At the hybrid DFT (HSE06) level, Hf on Ga's site next to Li on Ga's site in beta-Ga2O3 (space group C2/m) (in its lowest form at each charge) (remark: not checked against measurements) shows a variation in defect formation energy with Fermi level at the top of the valence band, charge state -1, isotropic volume change of -1.5% of 177 meV, a variation in defect formation energy with Fermi level at the top of the valence band, charge state -1, isotropic volume change of +1.5% of -183 meV, a formation enthalpy change of the defect in charge state -1 with -2% equibiaxial strain in the (001) plane, Fermi energy at the valence-band edge of 260 meV, a formation enthalpy change of the defect in charge state -1 with +2% equibiaxial strain in the (001) plane, Fermi energy at the valence-band edge of -428 meV, a formation energy relative to the unstrained crystal at -1% strain under [100] uniaxial stress, charge -1, Fermi energy at the valence band edge of 40 meV and a formation energy relative to the unstrained crystal at +1% strain under [100] uniaxial stress, charge -1, Fermi energy at the valence band edge of -43 meV.

At the hybrid DFT (HSE06) level, the C–Sr complex (C_O–Sr_Hf) in monoclinic HfO₂ (space group P2₁/c, monoclinic) (global-minimum configuration found for each charge state) (remark: the pair may not be bound; the supercell may bias an open shell's anisotropy; not checked against measurements) shows a variation in defect formation energy with Fermi level at the top of the valence band, charge state -3, isotropic volume change of -1.5% of 439 meV, a variation in defect formation energy with Fermi level at the top of the valence band, charge state -3, isotropic volume change of +1.5% of -417 meV, a formation enthalpy change of the defect in charge state -3 with -2% equibiaxial strain in the (001) plane, Fermi energy at the valence-band edge of 980 meV, a formation enthalpy change of the defect in charge state -3 with +2% equibiaxial strain in the (001) plane, Fermi energy at the valence-band edge of -897 meV, a formation energy relative to the unstrained crystal at -1% strain under [100] uniaxial stress, charge -3, Fermi energy at the valence band edge of 227 meV and a formation energy relative to the unstrained crystal at +1% strain under [100] uniaxial stress, charge -3, Fermi energy at the valence band edge of -232 meV.